Computed values

When titanium replacing molybdenum at a (112)[1-10] symmetrical tilt boundary in C11b MoSi2 (number of solute atoms per unit GB area = 1.22 nm⁻²) is calculated with r²SCAN, the shortest Ti–Si interatomic distance is 2.57 Å, the q_Bader(Ti solute) is 1.31 e and the expansion normal to the boundary relative to the clean boundary is 0.02 Å.